Calculated properties

Calculations on an O atom (bonded to 2 In and 2 Zn; 3.80 Å from the defect) at an O vacancy (charge +2; the missing O was bonded to 3 In and 1 Zn; nearest metals In at 2.3 Å, Zn at 2.4 Å, In at 2.7 Å, In at 2.8 Å and In at 3.0 Å) in amorphous indium-zinc oxide (2:1 In:Zn) with HSE06 on r2SCAN geometries (remark: such values missed their lab check; a learned potential made the glass; includes a lasting rearrangement of the glass) yield a ¹⁷O NMR quadrupolar coupling parameter C_Q of 2.92 MHz. Calculations on an O atom (bonded to 3 In; 2.80 Å from the defect) at an O vacancy holding two H (charge 0; as two H on metals; the missing O was bonded to 1 In and 2 Ga; nearest metals Ga at 2.0 Å, Ga at 2.2 Å, In at 2.7 Å, In at 3.4 Å and In at 3.6 Å) in amorphous In-Ga-Zn-O (In:Ga:Zn = 3:1:1) with HSE06 on r2SCAN geometries (remark: such values missed their lab check; a learned potential made the glass) yield a ¹⁷O NMR quadrupolar coupling parameter C_Q of 4.67 MHz. With r²SCAN, we obtain for an O atom (bonded to 1 In and 3 Ga; to 3 Ga without the defect; 3.89 Å from the defect) at an O vacancy (charge +2; the missing O was bonded to 1 In, 1 Ga and 1 Zn; nearest metals Ga at 2.0 Å, Zn at 2.3 Å, In at 2.8 Å, Ga at 3.1 Å and Zn at 3.1 Å) in amorphous In-Ga-Zn-O (In:Ga:Zn = 1:4:1) (remark: such values missed their lab check; a learned potential made the glass; includes a lasting rearrangement of the glass; the sign means little, as η is near 1) a ¹⁷O NMR quadrupolar coupling parameter C_Q of -4.36 MHz and an electric field gradient asymmetry parameter of 0.95. Calculations on an O atom (bonded to 3 Ga; 2.20 Å from the defect) at an O vacancy (charge 0; the missing O was bonded to 1 In and 2 Ga; nearest metals Ga at 1.5 Å, In at 1.8 Å, Ga at 2.3 Å, Ga at 3.2 Å and Ga at 3.4 Å) in amorphous indium-gallium oxide (1:5 In:Ga) with HSE06 on r2SCAN geometries (remark: such values missed their lab check; a learned potential made the glass) yield a ¹⁷O NMR quadrupolar coupling parameter C_Q of 5.20 MHz. Calculations on an O atom (bonded to 3 Ga; 3.79 Å from the defect) at interstitial H (charge +1; as a hydroxyl; nearest metals Ga at 2.4 Å, Ga at 2.4 Å, Ga at 2.6 Å, Zn at 2.7 Å and Zn at 3.1 Å) in amorphous gallium-zinc oxide (5:1 Ga:Zn) with LAK on r2SCAN geometries (remark: such values missed their lab check; a learned potential made the glass) yield a ¹⁷O NMR quadrupolar coupling parameter C_Q of 4.03 MHz. Calculations on an O atom (bonded to 1 In and 3 Zn; 3.66 Å from the defect) at interstitial H (charge -1; as a hydroxyl; nearest metals Zn at 2.6 Å, In at 2.7 Å, Ga at 2.8 Å, Zn at 2.8 Å and In at 2.8 Å) in amorphous In-Ga-Zn-O (In:Ga:Zn = 5:1:6) with r²SCAN (remark: such values missed their lab check; a learned potential made the glass; it may ionize in a larger cell; metals trap two of the electrons, and in HSE06 such forms are almost never as stable as charge +1) yield a ¹⁷O NMR quadrupolar coupling parameter C_Q of 3.57 MHz and an electric field gradient asymmetry parameter of 0.25. Calculations on an O atom (bonded to 2 In and 2 Ga; 2.79 Å from the defect) at interstitial H (charge +1; as a hydroxyl; nearest metals Ga at 2.3 Å, Ga at 2.5 Å, Ga at 2.6 Å, In at 2.8 Å and In at 2.9 Å) in amorphous indium-gallium oxide (1:2 In:Ga) with HSE06 on r2SCAN geometries (remark: such values missed their lab check; a learned potential made the glass) yield a ¹⁷O NMR quadrupolar coupling parameter C_Q of -3.14 MHz. Calculations on an O atom (bonded to 3 In; 2.54 Å from the defect) at an O vacancy (charge 0; the missing O was bonded to 2 In and 1 Ga; nearest metals Ga at 1.4 Å, In at 2.0 Å, In at 2.0 Å, Ga at 3.1 Å and Zn at 3.1 Å) in amorphous InGaZnO4 of low density (4.75 g/cm³) with LAK on r2SCAN geometries (remark: such values missed their lab check; a learned potential made the glass) yield a ¹⁷O NMR quadrupolar coupling parameter C_Q of 4.55 MHz. With LAK on r2SCAN geometries, we obtain for an O atom (bonded to 1 Ga and 3 Zn; 3.15 Å from the defect) at an O vacancy (charge 0; the missing O was bonded to 3 In and 1 Zn; nearest metals Zn at 1.9 Å, In at 1.9 Å, In at 2.1 Å, In at 2.3 Å and Ga at 3.3 Å) in amorphous In-Ga-Zn-O (In:Ga:Zn = 2:1:3) (remark: such values missed their lab check; a learned potential made the glass) a ¹⁷O NMR quadrupolar coupling parameter C_Q of 2.06 MHz. Calculations on an O atom (bonded to 3 Ga; 3.48 Å from the defect) at interstitial H (charge -1; as a hydroxyl; nearest metals Zn at 2.4 Å, Zn at 2.4 Å, Zn at 2.4 Å, Zn at 2.7 Å and Ga at 2.9 Å) in amorphous gallium-zinc oxide (1:2 Ga:Zn) with r²SCAN (remark: such values missed their lab check; a learned potential made the glass; it may ionize in a larger cell; metals trap two of the electrons, and in HSE06 such forms are almost never as stable as charge +1; includes a lasting rearrangement of the glass) yield a ¹⁷O NMR quadrupolar coupling parameter C_Q of 4.82 MHz and an electric field gradient asymmetry parameter of 0.68. With LAK on r2SCAN geometries, we obtain for an O atom (bonded to 2 Ga and 1 Zn at 1.82 to 1.98 Å) in amorphous In-Ga-Zn-O (In:Ga:Zn = 2:3:1) (undefected host, quenched structure no. 4) (remark: such values missed their lab check; a learned potential made the glass) a ¹⁷O NMR quadrupolar coupling parameter C_Q of 3.68 MHz. With r²SCAN, we obtain for an O atom (bonded to 2 Ga and 1 Zn; 3.49 Å from the defect) at interstitial H (charge -1; as H on metal; nearest metals Ga at 1.6 Å, Ga at 2.5 Å, Zn at 2.6 Å, Ga at 2.9 Å and Ga at 3.1 Å) in amorphous Ga-Zn oxide (Ga:Zn = 2:1) (remark: such values missed their lab check; a learned potential made the glass; usually not the lowest form at this charge) a ¹⁷O NMR quadrupolar coupling parameter C_Q of 5.38 MHz and an electric field gradient asymmetry parameter of 0.65. With r²SCAN, we obtain for an O atom (bonded to 2 In and 1 Ga; 2.79 Å from the defect) at interstitial H (charge -1; as a hydroxyl; nearest metals Ga at 2.3 Å, Ga at 2.4 Å, In at 2.6 Å, In at 2.8 Å and Ga at 3.0 Å) in amorphous indium-gallium oxide (2:1 In:Ga) (remark: such values missed their lab check; a learned potential made the glass; it may ionize in a larger cell; metals trap two of the electrons, and in HSE06 such forms are almost never as stable as charge +1; includes a lasting rearrangement of the glass) a ¹⁷O NMR quadrupolar coupling parameter C_Q of 5.41 MHz and an electric field gradient asymmetry parameter of 0.54. Calculations on an O atom (bonded to 1 In, 1 Ga and 1 Zn at 1.83 to 2.20 Å) in amorphous In-Ga-Zn oxide (In:Ga:Zn = 1:3:2) (defect-free, quenched sample 8) with r2SCAN with semicore states (remark: such values missed their lab check; a learned potential made the glass) yield a ¹⁷O NMR quadrupolar coupling parameter C_Q of 4.87 MHz. Calculations on an O atom (bonded to 3 In and 1 Zn at 1.99 to 2.29 Å) in amorphous In-Zn oxide (In:Zn = 5:1) (defect-free, quenched sample 4) with LAK on r2SCAN geometries (remark: such values missed their lab check; a learned potential made the glass; the sign means little, as η is near 1) yield a ¹⁷O NMR quadrupolar coupling parameter C_Q of 2.32 MHz. Calculations on an O atom (bonded to 3 In; 3.52 Å from the defect) at an O vacancy (charge 0; the missing O was bonded to 2 In and 1 Ga; nearest metals In at 1.5 Å, In at 2.0 Å, Ga at 2.1 Å, Ga at 3.2 Å and Zn at 3.4 Å) in amorphous In-Ga-Zn-O (In:Ga:Zn = 2:1:2) with LAK on r2SCAN geometries (remark: such values missed their lab check; a learned potential made the glass) yield a ¹⁷O NMR quadrupolar coupling parameter C_Q of 3.95 MHz.